Computed values

| Formula | Case | Functional | Remark | Result |
|---|---|---|---|---|
| one Kr atom on free-standing graphene with a six-atom hole (one ring) whose 6 rim atoms each carry one H | in the physisorbed state | r2SCAN+rVV10 | - | distance from the sheet's mid-plane 2.64 Å; lateral distance from the defect's centre 0.03 Å; Bader charge of Kr 0.01 e; shortest distance from the guest Kr to the sheet's H 3.21 Å; largest displacement of an atom of the sheet 0.04 Å; net spin moment 0.00 μB |
| W (single atom) / free-standing pristine 1L 1T-PtSe2 | at the transition state for crossing the sheet | r2SCAN+rVV10 | - | distance from the sheet's mid-plane 0.46 Å; Bader charge of W 1.39 e; shortest W-Se distance 2.37 Å; shortest W-Pt distance 2.58 Å; deformation energy of the sheet 5.72 eV |
| one Ru atom on a perfect GaSe monolayer without a substrate | at the transition state for crossing the sheet | r2SCAN+rVV10 | - | distance from the sheet's mid-plane 3.90 Å; Bader charge of Ru 0.18 e; Hirshfeld moment of Ru 1.79 μB; net spin moment 2 μB; shortest Ru-Se distance 2.48 Å; deformation energy of the sheet 0.18 eV |
| Sb single atom on free-standing 1H-phase MoS2 monolayer with one Nb dopant occupying one Mo site | where the atom settles on the sheet | r2SCAN+rVV10 | this method missed its lab check | distance from the sheet's mid-plane 3.96 Å |
| single Cr atom on freestanding 1H-MoS2 monolayer with an S divacancy formed by removing the top and bottom S atoms of one column | where the atom settles on the sheet | r2SCAN+rVV10 | this method missed its lab check | distance from the sheet's mid-plane 2.16 Å |
| one Pb atom on free-standing monolayer 1H-WSe2 with two Se vacancies, one in each face and as close as they can be | at the transition state for passing through | r2SCAN+rVV10 | - | distance from the sheet's mid-plane 1.36 Å; Bader charge of Pb 0.16 e; Hirshfeld moment of Pb 0.00 μB; net spin moment 0 μB; shortest Pb-W distance 2.78 Å; deformation energy of the sheet 4.13 eV |
| single Ti atom on freestanding pristine monolayer WSe2 in the 1H phase | where the atom settles on the sheet | r2SCAN+rVV10 | this method missed its lab check | distance from the sheet's mid-plane 3.30 Å |
| lone tantalum atom on a free-standing one-layer 1T-SnS2 membrane with two S vacancies, one in each face and as near each other as possible | where the atom settles on the sheet | r2SCAN+rVV10 | this method missed its lab check | distance from the sheet's mid-plane 0.28 Å |
| individual N atom on an unsupported graphene layer without defects | position: landing site | r2SCAN+rVV10 | - | distance from the sheet's mid-plane 1.47 Å; Bader charge of N -0.58 e; magnetic moment in the PAW sphere of N 0.66 μB; shortest distance from the guest N to the sheet's C 1.47 Å; largest displacement of an atom of the sheet 0.51 Å; net spin moment 1 μB |
| W adatom on a free-standing 1H-MoSe2 monolayer with two neighbouring V_Se2 column vacancies, top and bottom Se missing in each | at the transition state for crossing the sheet | r2SCAN+rVV10 | - | distance from the sheet's mid-plane 1.42 Å; Bader charge of W 0.56 e; Hirshfeld moment of W 0.61 μB; net spin moment 0 μB; shortest W-Mo distance 2.45 Å; shortest W-Se distance 2.47 Å |
| single Ga atom on freestanding 1H-WSe2 monolayer with an Se divacancy formed by removing the top and bottom Se atoms of one column | where the atom settles on the sheet | r2SCAN+rVV10 | this method missed its lab check | distance from the sheet's mid-plane 2.66 Å |
| single Pb atom on freestanding pristine monolayer WS2 in the 1H phase | where the atom settles on the sheet | r2SCAN+rVV10 | this method missed its lab check | distance from the sheet's mid-plane 4.24 Å |
| Al adatom on a free-standing 1H-WS2 monolayer with two neighbouring V_S2 column vacancies, top and bottom S missing in each | where the atom settles on the sheet | r2SCAN+rVV10 | this method missed its lab check | distance from the sheet's mid-plane 2.03 Å |
| Mo single atom on free-standing 1L 1H-MoS2 with an opposite-face S divacancy at minimum separation, at 4% biaxial tensile strain | where the atom settles on the sheet | r2SCAN+rVV10 | this method missed its lab check | distance from the sheet's mid-plane 1.34 Å |
| one Ar atom on free-standing monolayer 1H-MoS2 with one Mo vacancy | at the top of the permeation barrier | r2SCAN+rVV10 | - | distance from the sheet's mid-plane 0.01 Å; lateral distance from the defect's centre 0.00 Å; Bader charge of Ar -0.09 e; shortest distance from the guest Ar to the sheet's S 2.87 Å; shortest distance from the guest Ar to the sheet's Mo 3.30 Å; widening of the opening (mean in-plane move of the nearest atoms away from the guest) 0.27 Å |
| Au (single atom) / free-standing pristine 1L 1T-HfSe2 | at the transition state for crossing the sheet | r2SCAN+rVV10 | - | distance from the sheet's mid-plane 0.11 Å; Bader charge of Au -0.33 e; shortest Au-Se distance 2.44 Å; shortest Au-Hf distance 2.63 Å; deformation energy of the sheet 2.89 eV |
| Cr adatom on a free-standing 1H-MoSe2 monolayer with two neighbouring V_Se2 column vacancies, top and bottom Se missing in each | at the transition state for crossing the sheet | r2SCAN+rVV10 | - | distance from the sheet's mid-plane 1.27 Å; Bader charge of Cr 0.73 e; Hirshfeld moment of Cr 3.12 μB; net spin moment 0 μB; shortest Cr-Mo distance 2.44 Å; shortest Cr-Se distance 2.50 Å |
| single Rh adatom on suspended graphene with one C vacancy, biaxially stretched by 2% | at the transition state for crossing the sheet | r2SCAN+rVV10 | - | distance from the sheet's mid-plane 0.00 Å; Bader charge of Rh 0.29 e; shortest Rh-C distance 1.77 Å; deformation energy of the sheet 1.16 eV |
| single Zr atom on freestanding 1H-WS2 monolayer with an S divacancy formed by removing the top and bottom S atoms of one column | where the atom settles on the sheet | r2SCAN+rVV10 | this method missed its lab check | distance from the sheet's mid-plane 2.06 Å |
| single Co adatom on freestanding single-layer h-BN with an B-centred tetravacancy (central B and its three neighbours removed) | where the atom settles on the sheet | r2SCAN+rVV10 | this method missed its lab check | distance from the sheet's mid-plane 0.00 Å |
| single Cr atom on freestanding 1H-TaS2 monolayer with an S divacancy formed by removing the top and bottom S atoms of one column | at the transition state for crossing the sheet | rev-vdW-DF2 | - | distance from the sheet's mid-plane 0.00 Å; Bader charge of Cr 0.07 e; Hirshfeld moment of Cr 1.86 μB; net spin moment 2.22 μB; shortest Cr-Ta distance 2.29 Å; shortest Cr-S distance 2.56 Å |
| Cd (single atom) / free-standing pristine 1L 1T-SnS2 | where the atom settles on the sheet | r2SCAN+rVV10 | this method missed its lab check | distance from the sheet's mid-plane 3.13 Å |
| isolated Ni adatom on free-standing graphene containing a Stone-Wales defect | at the transition state for crossing the sheet | r2SCAN+rVV10 | - | distance from the sheet's mid-plane 0.01 Å; Bader charge of Ni 0.64 e; Hirshfeld moment of Ni 0.00 μB; net spin moment 0 μB; shortest Ni-C distance 1.72 Å; deformation energy of the sheet 7.21 eV |
| one hafnium atom on free-standing graphene with a single carbon vacancy whose 3 rim atoms are replaced by nitrogen | where the atom settles on the sheet | r2SCAN+rVV10 | this method missed its lab check | distance from the sheet's mid-plane 1.48 Å |
| one V atom on free-standing single-layer h-BN from which one hexagonal ring of six atoms is removed | where the atom settles on the sheet | r2SCAN+rVV10 | this method missed its lab check | distance from the sheet's mid-plane 0.06 Å |
| Mn adatom on a free-standing 1H-WSe2 monolayer with two neighbouring V_Se2 column vacancies, top and bottom Se missing in each | in the ground-state configuration | r2SCAN+rVV10 | - | distance from the sheet's mid-plane 1.85 Å; Bader charge of Mn 0.69 e; Hirshfeld moment of Mn 4.34 μB; net spin moment 5 μB; shortest Mn-Se distance 2.53 Å; shortest Mn-W distance 2.69 Å |
| one Y atom on free-standing pristine monolayer 1H-MoSe2 | at the transition state for passing through | r2SCAN+rVV10 | - | distance from the sheet's mid-plane 1.03 Å; Bader charge of Y 1.64 e; Hirshfeld moment of Y 0.13 μB; net spin moment 1 μB; shortest Y-Se distance 2.51 Å; shortest Y-Mo distance 2.73 Å |
| single Na atom on freestanding 1H-MoS2 monolayer with an S divacancy formed by removing the top and bottom S atoms of one column | at the transition state for crossing the sheet | r2SCAN+rVV10 | - | distance from the sheet's mid-plane 0.00 Å; Bader charge of Na 0.74 e; Hirshfeld moment of Na 0.01 μB; net spin moment 1 μB; shortest Na-Mo distance 2.42 Å; deformation energy of the sheet 4.59 eV |
| one Br atom on free-standing monolayer h-BN with a divacancy | position: landing site | r2SCAN+rVV10 | bonds of the sheet break open | distance from the sheet's mid-plane 1.50 Å; Bader charge of Br -0.55 e; magnetic moment in the PAW sphere of Br 0.00 μB; shortest distance from the guest Br to the sheet's B 2.04 Å; largest displacement of an atom of the sheet 0.79 Å; net spin moment 1 μB |
| one Pd atom on free-standing pristine graphene, at 2% biaxial tension | where it lands | r2SCAN+rVV10 | this method missed its lab check | distance from the sheet's mid-plane 2.06 Å |
| single Rh atom on freestanding pristine monolayer MoTe2 in the 1H phase | where the atom settles on the sheet | r2SCAN+rVV10 | this method missed its lab check | distance from the sheet's mid-plane 2.91 Å |
| single Al atom on freestanding 1H-MoTe2 monolayer with an Te divacancy formed by removing the top and bottom Te atoms of one column | where the atom settles on the sheet | r2SCAN+rVV10 | this method missed its lab check | distance from the sheet's mid-plane 2.01 Å |